Crystal & Case & Method & Remark & Result \\
\hline
monoclinic hafnium(IV) oxide & F–Sn complex (F_O–Sn_Hf), charge +1, on the O site with 3 Hf at 2.04 to 2.14 Å, atom: Hf with 6 O at 2.03 to 2.23 Å and 1 F at 2.16 Å, 2.2 Å from the defect & PBEsol ΔSCF on r2SCAN geometries & such values missed their lab check, which had only other elements; the frozen core may make Hf's shifts 10 to 20% too large & core-level Hf 4f binding-energy shift (relative to the perfect crystal) 0.50 eV \\
HfO2 (orthorhombic, (100) orientation) on SiO2 (amorphous) & Hf atom (bonded to 6 O at 2.04 to 2.28 Å; 0.9 Å into the orthorhombic HfO2 from the interface) in a stack & PBEsol ΔSCF on HSE06 geometries & atoms' shifts narrowly missed their lab check; one small model of the interface; the frozen core made Hf's shifts 21% too large in test molecules & core-level Hf 4f binding-energy shift (relative to the mean line inside the orthorhombic HfO2) 0.48 eV; initial-state part of the Hf 4f shift (relative to the mean line inside the orthorhombic HfO2) 0.31 eV; final-state (screening) part of the Hf 4f shift (relative to the mean line inside the orthorhombic HfO2) 0.17 eV \\